Simulation summary

Within LDA, the InCuAg2S4(100) surface [#82] (14.0 Å film) (remark: doubtful: it includes the strain energy of another functional's geometry) is found to have a specific surface energy of 0.6 J m⁻².
Within HSE06, V substituting for Sn in Ti3Sn [Pm-3m] (1 in 8) (remark: doubtful: it includes the strain energy of another functional's geometry) is found to have a substitutional energy of 1.3 eV.